compound, symmetry, case, method, remark, result, measured
ZrZnCoAl, F-43m, -, HISS, -, computed E_gap 0.32 eV, -
AgYAl, P63/mmc, -, r²SCAN, -, computed E_gap 0.00 eV, -
MoN, Pnma, -, r²SCAN, -, unit-cell parameter a 5.616 Å; b 2.854 Å; lattice parameter c 5.020 Å; crystallographic density Dx 9.078 g/cm^3; mean nearest-neighbor separation 2.145 Å, MoN (hexagonal): density = 9.2 g/cm³ (298 K)
MgScCu4, F-43m, -1% uniaxial strain along [111], SevenNet-l3i5 (machine-learned potential), without LO-TO splitting, highest Γ-point phonon frequency 308 1/cm, -
wolframite-type MgMoO4, P2/c, -, r²SCAN, -, shortest Mo–neighbor distance in the first coordination shell 1.777 Å; d_max from Mo to its first coordination shell 1.879 Å, -
CaSbNO2, #46, -, PBEsol, without LO-TO splitting, highest Γ-point phonon frequency 838 1/cm, -
Mg2Cd2HgTe5, R3m, -3.6% biaxial strain in the (0001) plane, GW (G0W0@r²SCAN), -, computed smallest valence-to-conduction band gap at the same k-point 1.473 eV, -
Cd2Co2Ge, #164, -, RPA@r²SCAN, -, formation energy 0.11 eV/atom, -